DFT results

r²SCAN predicts that LuScTa2O8 (space group Cm) (-3% uniaxial strain along [100]) has an electron effective mass m* of 0.94 m0. PBEsol gives Ga₂Se₃ (space group P6₁22) (at 3 GPa) an electron effective mass m* of 0.36 m0. PBEsol predicts that CaBa₂TeO₆ (space group Fm3̄m) (at 3 GPa) has an electron effective mass m* of 0.47 m0. PBE predicts that h-BN (space group P63/mmc) (-1.6% uniaxial strain along [11-20]) (remark: doubtful: the cell may not be fully relaxed) has an electron effective mass m* of 0.53 m0. GLLB-SC gives AgYSTe (space group Pmm2) (-2% biaxial strain in the (001) plane) an electron effective mass m* of 0.42 m0. r²SCAN gives Sc4InN5 (space group Immm) (+2.4% uniaxial strain along [001], other dimensions held) an electron effective mass m* of 0.35 m0. PBEsol gives ordered Mg₀.₅Zn₀.₅Se₀.₇₅Te₀.₂₅ (space group Pm) an electron effective mass m* of 0.13 m0. GLLB-SC gives zinc-blende ZnS (+2.4% biaxial strain in the (001) plane) an electron effective mass m* of 0.20 m0. In experiments on unstrained ZnS (cubic, F-43m), the electron mass is 0.34 m_e. r²SCAN gives Ti₂ZrPb₃O₉ (space group Pm) (-0.5% uniaxial strain along [010]) (remark: doubtful) an electron effective mass m* of 1.13 m0. rev-vdW-DF2 predicts that ordered Sn₀.₅Ge₀.₅S (space group Pmn2₁) (+3.6% shear strain between [001] and [100]) (remark: doubtful) has an electron effective mass m* of 0.32 m0. PBEsol gives ordered Rb₀.₅K₀.₅CdF₃ (space group P4/mmm) (on the lattice of RbKHg2F6) an electron effective mass m* of 0.43 m0. AM05+U gives Ti₂AlCuO₆ (space group R3) (-1.5% biaxial strain in the (0001) plane) (remark: doubtful) an electron effective mass m* of 3.73 m0. r2SCAN+SOC predicts that ZnPbSSe (space group R3m) has an electron effective mass m* of 0.53 m0. LDA gives hexagonal diamond Si (space group P63/mmc) (+2.4% uniaxial strain along [0001]) an electron effective mass m* of 0.27 m0. Experimentally, unstrained Si (phase not stated) has an electron mass of 0.19 m_e (lowest value of the anisotropic mass). r²SCAN predicts that orthorhombic Ti₂La₂O₇ (space group Cmc2₁) (+2.4% shear strain between [010] and [100]) has an electron effective mass m* of 1.57 m0. r²SCAN gives NbBiO₄ (space group Pnna) (remark: doubtful) an electron effective mass m* of 1.08 m0.